DFT results

HSE06 run on ordered NbWS0.5Te3.5 (P3m1), chlorine dopant on a sulfur site, 1-in-4 replacement (remark: doubtful: it includes the strain energy of another functional's geometry) finished: substitution energy = 0.9 eV
LDA run on α-AgGaO2, aluminum dopant on a silver site, 1-in-7 replacement (remark: doubtful: it includes the strain energy of another functional's geometry) finished: substitution energy = -1.2 eV
HSE06+D3(BJ) run on Hf5S6Se2Te2 (Cm), Lu substituting for Hf (next to 4 S, 1 Se and 1 Te), 1 in 10 (remark: doubtful) finished: substitution energy = -0.4 eV
PET-OMat-S (machine-learned potential) run on CrMnPd6 (P4/mmm), iron dopant on a chromium site, 1-in-4 replacement finished: substitution energy = 0.0 eV
rev-vdW-DF2 run on Ca2SnO4 (Pbam), carbon dopant on an oxygen site (5-fold site), 1-in-32 replacement (remark: doubtful: it includes the strain energy of another functional's geometry) finished: substitution energy = 9.0 eV
HSE06 run on TiW (R3), scandium dopant on a titanium site (12-fold site), 1-in-16 replacement finished: substitution energy = 0.9 eV
PET-OMat-S (machine-learned potential) run on GeSi3C3Sn (Pm), antimony dopant on a tin site, 1-in-4 replacement finished: substitution energy = 1.3 eV
MACE-MPA-0 (machine-learned potential) run on Cu2GeS3 (Imm2), lead dopant on a germanium site, 1-in-5 replacement finished: substitution energy = 0.7 eV
SevenNet-l3i5 (machine-learned potential) run on U3H2O10 (P-1), phosphorus dopant on an oxygen site (site 5 of 5), 1-in-20 replacement finished: substitution energy = 5.4 eV
rev-vdW-DF2 run on K2HgSiTe4 (I-42m), indium dopant on a mercury site, 1-in-4 replacement (remark: doubtful: it includes the strain energy of another functional's geometry) finished: substitution energy = -0.2 eV
r2SCAN+SOC run on CaAu10Ag2 (P-1), zinc dopant on a silver site, 1-in-4 replacement (remark: doubtful: it includes the strain energy of another functional's geometry) finished: substitution energy = -0.7 eV
PBEsol run on TiTa6Nb2 (P-3m1), manganese dopant on a niobium site, 1-in-8 replacement (remark: doubtful) finished: substitution energy = 0.1 eV
HSE06 run on Pd5SnGe (P4/mmm), Mg substituting for Sn, 1 in 4 finished: substitution energy = -0.1 eV
vdW-DF3-opt1 run on Ga7P2As2Sb3 (P1), aluminum dopant on a gallium site (next to 4 Sb), 1-in-14 replacement (remark: doubtful: it includes the strain energy of another functional's geometry) finished: substitution energy = -0.1 eV
r2SCAN run on SnGe6 (Imm2), aluminum dopant on a germanium site (site 2 of 7), 1-in-24 replacement finished: substitution energy = 0.1 eV
SevenNet-l3i5 (machine-learned potential) run on Y4Rh3Au (P4/mmm), La substituting for Y (13-fold site), 1 in 16 finished: substitution energy = 0.3 eV
r2SCAN+rVV10 run on TiTa3Co8 (P-4m2), tin dopant on a tantalum site (next to 12 Co and 4 Ta), 1-in-6 replacement finished: substitution energy = 0.4 eV
r2SCAN run on Mg2Pd8Zn (P4/mmm), platinum dopant on a palladium site (site 1 of 3), 1-in-32 replacement finished: substitution energy = -0.2 eV
optB88-vdW run on ordered Zr0.5Ti0.5MoSi2 (Pmm2), hafnium dopant on a zirconium site, 1-in-4 replacement (remark: doubtful: it includes the strain energy of another functional's geometry) finished: substitution energy = 0.0 eV
r2SCAN+D3(BJ) run on NbMo3S3Se5 (Cm), bismuth dopant on a selenium site (site 3 of 5), 1-in-10 replacement finished: substitution energy = 2.2 eV
PBEsol run on TiIr2 (C2/m), silver dopant on an iridium site (next to 7 Ir and 5 Ti), 1-in-24 replacement finished: substitution energy = 1.6 eV
MACE-MPA-0 (machine-learned potential) run on Pd2In3 (P-3m1), tin dopant on a palladium site, 1-in-12 replacement finished: substitution energy = 2.0 eV
rev-vdW-DF2 run on TaSnSSe3 (P3m1), bismuth dopant on a sulfur site, 1-in-4 replacement finished: substitution energy = 2.2 eV
LDA run on Sn3Pt2S10 (C2/m), Cl substituting for S (site 1 of 5), 1 in 30 (remark: doubtful: it includes the strain energy of another functional's geometry) finished: substitution energy = -0.1 eV
mBEEF run on NbWMoS6 (P3m1), antimony dopant on a sulfur site (site 1 of 6), 1-in-24 replacement (remark: doubtful: it includes the strain energy of another functional's geometry) finished: substitution energy = 2.0 eV
PBEsol run on MnAu2Ga (Fm-3m), cadmium dopant on a gallium site, 1-in-8 replacement finished: substitution energy = 0.1 eV
PET-OMat-S (machine-learned potential) run on In4P3As (Pmm2), Ge substituting for As, 1 in 4 finished: substitution energy = 1.2 eV
optB88-vdW run on wurtzite InAs, gold dopant on an indium site, 1-in-18 replacement (remark: doubtful: it includes the strain energy of another functional's geometry) finished: substitution energy = 1.6 eV
PBEsol run on Ba2CuN2 (I4/mmm), potassium dopant on a barium site, 1-in-10 replacement finished: substitution energy = 2.1 eV
AM05 run on Ir2NiGa (Fm-3m), ruthenium dopant on an iridium site, 1-in-16 replacement (remark: doubtful: it includes the strain energy of another functional's geometry) finished: substitution energy = 0.2 eV
SG4 run on ZrTiSi (P31m), germanium dopant on a silicon site (next to 6 Ti and 3 Zr), 1-in-9 replacement finished: substitution energy = 0.2 eV
HSE06 run on β-FeB4O7, manganese dopant on an iron site, 1-in-4 replacement (remark: doubtful: it includes the strain energy of another functional's geometry) finished: substitution energy = -0.9 eV